DFT results

Formula & Space group & Case & Method & Calculated gap at face [eV] \\
\hline
L21 Fe2NbAl (100) surface & - & top layer half a plane of Fe, then NbAl & r²SCAN & 0.00 \\
monoclinic Sr2B2O5 (strontium pyroborate) & P2_1/c, no. 14 & (211)-oriented surface, top layer 2 O, then 2 O and Sr2B2O2 & r²SCAN & 4.34 \\